Hg4As2BrCl [Pmma, #51] | r²SCAN+rVV10 | atomic volume 29 Å³/atom
Ga12PtY4 [Im-3m, #229] | DFT-PBEsol | PBEsol orientation-averaged coefficient of linear thermal expansion α at 300 K in the full quasiharmonic approximation 16.1 10⁻⁶/K | PBEsol thermal expansion mode cancellation ratio −α_neg/α_pos at 300 K 0.0 % | mismatch in average coefficient of linear thermal expansion (CLTE) at 300 K against a reference of 21 × 10⁻⁶/K (PBEsol) 6.2 10⁻⁶/K
Li2Pd3Cu2 [P-3m1] | DFT-r2SCAN | ρ 8.20 g/cm3 | energy above the convex hull of competing phases 52 meV per atom | atomization energy per atom 3.56 eV atom⁻¹ | electronic density of states at the Fermi level N(E_F) 0.36 per eV per atom
K2W4O13 [C2] | DFT-r2SCAN | electronic dielectric constant 3.70 | lowest optical phonon frequency ω_opt(Γ) 65 cm-1 | maximum zone-center phonon frequency with LO-TO splitting 984 cm-1 | average frequency of the IR-active modes 208 cm-1